First-principles data

compound & symmetry & system & method & remark & result \\
\hline
Pd$_4$In$_3$Al & R3 & neutral vacancy on the Al sublattice (V$_{Al}$), supercell size: 32 atoms & r2SCAN & - & average outward relaxation of the first-neighbor shell around the defect 0.041 Å; maximum host-atom displacement 0.189 Å \\
MgScNi$_4$ & F-43m & neutral antisite Sc on the Ni sublattice (Sc$_{Ni}$), supercell size: 24 atoms & r2SCAN & - & average outward relaxation of the first-neighbor shell around the defect 0.035 Å; maximum host-atom displacement 0.141 Å \\
K$_2$NaFeF$_6$ & Fm-3m & neutral vacancy on the Na sublattice (V$_{Na}$), supercell size: 40 atoms & r2SCAN & - & average outward relaxation of the first-neighbor shell around the defect 0.074 Å; maximum host-atom displacement 0.074 Å \\
Ba$_2$FeNbO$_6$ & P4/mmm & neutral antisite Fe on the Nb sublattice (Fe$_{Nb}$), supercell size: 40 atoms & r2SCAN & not the ground state & average outward relaxation of the first-neighbor shell around the defect 0.089 Å; maximum host-atom displacement 0.236 Å \\
Pt5Se9Te & P3m1 & neutral Se vacancy (site 7 of 9), 45-atom cell & r2SCAN+D3(BJ) & - & average outward relaxation of the first-neighbor shell around the defect -0.010 Å; maximum host-atom displacement 0.150 Å \\
WIrRh$_2$ & Amm2 & neutral antisite Ir on the W sublattice (Ir$_{W}$) (site 2 of 2), supercell size: 32 atoms & r2SCAN & - & average outward relaxation of the first-neighbor shell around the defect 0.007 Å; maximum host-atom displacement 0.025 Å \\
TiNb$_4$TaC$_6$ & P1 & neutral vacancy on the Nb sublattice (V$_{Nb}$) (site 1 of 4), supercell size: 36 atoms & r2SCAN & - & average outward relaxation of the first-neighbor shell around the defect 0.043 Å; maximum host-atom displacement 0.136 Å \\
La$_4$MnOS$_6$ & P6$_3$mc & neutral vacancy on the S sublattice (V$_{S}$) (5-fold site), supercell size: 24 atoms & r2SCAN & not the ground state; doubtful: a label or description may not fit the structure that was computed & average outward relaxation of the first-neighbor shell around the defect 0.090 Å \\
Hf$_3$Zr$_3$Ti$_2$N$_8$ & Cm & neutral vacancy on the N sublattice (V$_{N}$) (next to 2 Ti and 4 Zr), supercell size: 48 atoms & r2SCAN & - & average outward relaxation of the first-neighbor shell around the defect 0.067 Å; maximum host-atom displacement 0.127 Å \\
FeAlGe & I4mm & neutral antisite Al on the Fe sublattice (Al$_{Fe}$), supercell size: 27 atoms & r2SCAN & - & average outward relaxation of the first-neighbor shell around the defect 0.059 Å; maximum host-atom displacement 0.101 Å \\
Au$_3$Ag$_5$In$_4$ & P3m1 & neutral vacancy on the In sublattice (V$_{In}$) (site 3 of 4), supercell size: 48 atoms & r2SCAN & - & average outward relaxation of the first-neighbor shell around the defect -0.092 Å; maximum host-atom displacement 0.231 Å \\
Hf$_8$C$_4$N$_3$ & C2/m & neutral vacancy on the Hf sublattice (V$_{Hf}$) (next to 2 C and 3 N), supercell size: 30 atoms & r2SCAN & - & average outward relaxation of the first-neighbor shell around the defect 0.101 Å; maximum host-atom displacement 0.118 Å \\
Al$_8$PAs$_5$Sb$_2$ & Pm & neutral antisite P on the As sublattice (P$_{As}$) (site 5 of 5), supercell size: 48 atoms & r2SCAN & - & average outward relaxation of the first-neighbor shell around the defect -0.062 Å; maximum host-atom displacement 0.063 Å \\
Y$_2$SiMoO$_8$ & C2 & neutral antisite Mo on the Y sublattice (Mo$_{Y}$) (site 1 of 2), supercell size: 24 atoms & r2SCAN & - & average outward relaxation of the first-neighbor shell around the defect -0.038 Å; maximum host-atom displacement 0.264 Å \\
Ca$_2$La$_2$Ru & P4/mmm & neutral antisite Ca on the La sublattice (Ca$_{La}$), supercell size: 30 atoms & r2SCAN & - & average outward relaxation of the first-neighbor shell around the defect 0.248 Å; maximum host-atom displacement 0.248 Å \\
VCl3 & P-31m & neutral V vacancy, 24-atom cell & r2SCAN+D3(BJ) & - & average outward relaxation of the first-neighbor shell around the defect 0.133 Å; maximum host-atom displacement 0.200 Å \\